DFT results

PET-OMAD-S+D3(BJ) (machine-learned potential) predicts that titanium dioxide (P3₂21) has a wavenumber of the lowest-lying optical phonon at the Brillouin zone centre (negative if imaginary) of 30.47 cm⁻¹. PET-OMat-S (machine-learned potential) predicts that Co₂Ge₈NiPt (C2/m) has a wavenumber of the lowest-lying optical phonon at the Brillouin zone centre (negative if imaginary) of 61.39 cm⁻¹. GFN1-xTB (tight binding) gives SiGe (P63mc) a wavenumber of the lowest-lying optical phonon at the Brillouin zone centre (negative if imaginary) of 46.51 cm⁻¹. PBEsol gives anatase HfO2 (I41/amd) a wavenumber of the lowest-lying optical phonon at the Brillouin zone centre (negative if imaginary) of 115.3 cm⁻¹. PBE predicts that Al₃GaN₄ (P4̄3m) has a wavenumber of the lowest-lying optical phonon at the Brillouin zone centre (negative if imaginary) of 241.0 cm⁻¹ and an average electronic part of the relative permittivity of 4.911. Stillinger-Weber (force field) gives Cd4HgS5 (P3m1) a wavenumber of the lowest-lying optical phonon at the Brillouin zone centre (negative if imaginary) of 24.54 cm⁻¹. PBE predicts that a freestanding sheet of GeS₄Sb₂ has a wavenumber of the lowest-lying optical phonon at the Brillouin zone centre (negative if imaginary) of 31.90 cm⁻¹. PBE predicts that yttrium dialuminide (Fd3̄m) has a wavenumber of the lowest-lying optical phonon at the Brillouin zone centre (negative if imaginary) of 156.5 cm⁻¹.